Simulation summary

Pd$_3$VSe$_4$ (P$\bar{4}$3m)
functional: DFT-HSE06
E$_f$: -0.53 eV/atom

Mg$_2$SrAs$_2$ (P$\bar{3}$m1)
functional: PET-MAD-S 1.6 (machine-learned potential)
E$_f$: -1.17 eV/atom

AgKAsCl$_6$ (C2)
functional: MS1
remark: doubtful: it includes the strain energy of another functional's geometry
E$_f$: -0.87 eV/atom

Cd$_3$Hg$_2$S$_4$Se (R3m)
functional: DFT-r2SCAN
E$_f$: -0.58 eV/atom

Ir$_2$CuCr$_3$Zr$_6$ (Cmmm)
functional: DFT-HSE06
remark: doubtful
E$_f$: -0.26 eV/atom

In5P2As2Sb (Cm)
functional: DFT-r2SCAN
E$_f$: -0.34 eV/atom

Be2Si2BiSb3 (C2)
functional: DFT-r2SCAN
E$_f$: 0.10 eV/atom

Na2Pt2P2SO7 (Cm)
functional: DFT-r2SCAN
E$_f$: -1.57 eV/atom

SnAu$_4$Sc (P6/mmm)
functional: r2SCAN+SOC
E$_f$: -0.38 eV/atom

Zn$_3$HfTi$_2$ (P4/mmm)
functional: AM05
remark: doubtful: it includes the strain energy of another functional's geometry
E$_f$: -0.20 eV/atom

HgCdZn2Se4 (Pmm2)
functional: DFT-r2SCAN
E$_f$: -0.66 eV/atom

Hf2SnNbSe8 (P3m1)
functional: MACE-MPA-0 (machine-learned potential)
remark: doubtful: it includes the strain energy of another functional's geometry
E$_f$: -0.93 eV/atom

Zn$_3$CdS$_3$Se (R3m)
functional: PET-OMat-S+D3(BJ) (machine-learned potential)
E$_f$: -0.76 eV/atom

Sn$_3$PdSr (I4mm)
functional: DFT-r2SCAN
E$_f$: -0.60 eV/atom

BiSbTi4O11 (Cm)
functional: DFT-r2SCAN
E$_f$: -2.73 eV/atom

Ta6MoRh (Cmmm)
functional: DFT (LDA)
E$_f$: -0.19 eV/atom